Simulation summary

r2SCAN run on gallium(III) nitride (GaN), N antisite on the Ga site, charge state 0, C_3v symmetry (remark: the structure may be metastable in r2SCAN; further local modes may be missing; may depend on the cell's size and k-points) finished: interatomic distance d_N–N from the defect N, averaged over 3 adjacent N atoms = 1.551 angstrom, total magnetic moment (spin contribution) = 0 μB
HSE06 at r2SCAN's lattice run on beta-silicon nitride in P6_3/m, N antisite on the Si site, defect charge +2, Cs point symmetry finished: interatomic distance d_N–N from the defect N, averaged over 3 adjacent N atoms = 1.345 angstrom